r2SCAN+U gives VMgBaF6 (C2) a maximum on-site magnetic moment of 2.26 Bohr magnetons, a μ_0M_s of 0.00 T and an energy gain of the FM state over the most stable alternative spin configuration of -5 meV per magnetic atom. r²SCAN predicts that GdO (P4/mmm) (remark: the magnetic order is undecided) has a maximum on-site magnetic moment of 8.03 Bohr magnetons, a μ_0M_s of 1.11 T, an abs(P(EF)) of 19 % and an energy gain of the FM state over the most stable alternative spin configuration of -2.8 meV per magnetic atom. r2SCAN+rVV10 gives SnCoNiCuS4 (P1) a maximum on-site magnetic moment of 2.12 Bohr magnetons and a μ_0M_s of 0.00 T. r²SCAN gives RuInO4 (P21/c) a maximum on-site magnetic moment of 1.43 Bohr magnetons, a μ_0M_s of 0.00 T and an energy gain of the FM state over the most stable alternative spin configuration of -129 meV per magnetic atom. r2SCAN+U gives PdCu7O6 (C2/m) a maximum on-site magnetic moment of 0.65 Bohr magnetons, a μ_0M_s of 0.00 T and an energy gain of the FM state over the most stable alternative spin configuration of -19.5 meV per magnetic atom. r2SCAN+U gives monoclinic TiO (C2/m) a maximum on-site magnetic moment of 0.75 Bohr magnetons, a μ_0M_s of 0.00 T and an abs(P(EF)) of 0.00 %. r2SCAN+rVV10 gives CrMg5As4 (P-3m1) (remark: the magnetic order is undecided) a maximum on-site magnetic moment of 3.50 Bohr magnetons, a μ_0M_s of 0.02 T and an abs(P(EF)) of 30 %. r²SCAN predicts that RuRb2O4 (P21/c) has a maximum on-site magnetic moment of 0.79 Bohr magnetons, a μ_0M_s of 0.00 T and an energy gain of the FM state over the most stable alternative spin configuration of -4.1 meV per magnetic atom. r²SCAN gives BeFeSi2 (I-4m2) a maximum on-site magnetic moment of 1.89 Bohr magnetons, a μ_0M_s of 0.00 T, an abs(P(EF)) of 0.00 % and an energy gain of the FM state over the most stable alternative spin configuration of -127.1 meV per magnetic atom. r2SCAN+rVV10 gives V2ZrS5 (C2/m) (remark: the magnetic order is undecided) a maximum on-site magnetic moment of 1.70 Bohr magnetons, a μ_0M_s of 0.32 T, an abs(P(EF)) of 80 % and an energy gain of the FM state over the most stable alternative spin configuration of 3 meV per magnetic atom. r²SCAN gives Sc4Si3 (Pmc21) (remark: the magnetic order is undecided) a maximum on-site magnetic moment of 0.21 Bohr magnetons, a μ_0M_s of 0.09 T, an abs(P(EF)) of 21 % and an energy gain of the FM state over the most stable alternative spin configuration of 2 meV per magnetic atom. r2SCAN+U gives Rh2Fe3CoO9 (P63/mcm) (remark: the magnetic order is undecided) a maximum on-site magnetic moment of 3.78 Bohr magnetons, a μ_0M_s of 0.22 T and an abs(P(EF)) of 76 %. r2SCAN+U gives InCoLaO5 (R-3) (remark: the magnetic order is undecided) a maximum on-site magnetic moment of 1.12 Bohr magnetons, a μ_0M_s of 0.12 T and an energy gain of the FM state over the most stable alternative spin configuration of 0.0 meV per magnetic atom. r2SCAN+U gives CrFeCuAgO4 (R3m) (remark: the magnetic order is undecided) a maximum on-site magnetic moment of 4.00 Bohr magnetons, a μ_0M_s of 0.25 T and an energy gain of the FM state over the most stable alternative spin configuration of -3 meV per magnetic atom. r²SCAN gives MnTi4 (P213) a maximum on-site magnetic moment of 3.08 Bohr magnetons, a μ_0M_s of 0.02 T, an abs(P(EF)) of 2 % and an energy gain of the FM state over the most stable alternative spin configuration of 13 meV per magnetic atom. r2SCAN+rVV10 predicts that MnCr2As2 (Imm2) has a maximum on-site magnetic moment of 3.83 Bohr magnetons, a μ_0M_s of 0.00 T, an abs(P(EF)) of 0.00 % and an energy gain of the FM state over the most stable alternative spin configuration of -244 meV per magnetic atom. r²SCAN predicts that AuNi2 (Immm) (remark: the magnetic order is undecided) has a maximum on-site magnetic moment of 0.75 Bohr magnetons, a μ_0M_s of 0.00 T, an abs(P(EF)) of 0.00 % and an energy gain of the FM state over the most stable alternative spin configuration of -3 meV per magnetic atom. r²SCAN gives Mn2RaN2 (I4/mmm) a maximum on-site magnetic moment of 3.36 Bohr magnetons, a μ_0M_s of 0.00 T and an energy gain of the FM state over the most stable alternative spin configuration of -873 meV per magnetic atom. r²SCAN gives α-Sr2CrO4 (I4/mmm) a maximum on-site magnetic moment of 1.59 Bohr magnetons, a μ_0M_s of 0.00 T, an abs(P(EF)) of 0.00 % and an energy gain of the FM state over the most stable alternative spin configuration of -15 meV per magnetic atom. r2SCAN+U gives Ga3MnO6 (P1) a maximum on-site magnetic moment of 3.29 Bohr magnetons, a μ_0M_s of 0.00 T and an energy gain of the FM state over the most stable alternative spin configuration of -7 meV per magnetic atom. r2SCAN+rVV10 gives Fe2Ge (Pbcm) a maximum on-site magnetic moment of 2.77 Bohr magnetons, a μ_0M_s of 1.53 T, an abs(P(EF)) of 58 % and an energy gain of the FM state over the most stable alternative spin configuration of 26 meV per magnetic atom. r2SCAN+U gives MnCeCl6 (P2/c) a maximum on-site magnetic moment of 4.45 Bohr magnetons, a μ_0M_s of 0.00 T and an energy gain of the FM state over the most stable alternative spin configuration of -1 meV per magnetic atom. r2SCAN+U+rVV10 gives GaCo2BiO5 (Pca21) a maximum on-site magnetic moment of 2.44 Bohr magnetons, a μ_0M_s of 0.00 T and an energy gain of the FM state over the most stable alternative spin configuration of -57 meV per magnetic atom. r²SCAN predicts that CuCo2Ge3 (P63cm) (remark: the magnetic order is undecided) has a maximum on-site magnetic moment of 0.41 Bohr magnetons, a μ_0M_s of 0.00 T, an abs(P(EF)) of 0.00 % and an energy gain of the FM state over the most stable alternative spin configuration of -2 meV per magnetic atom.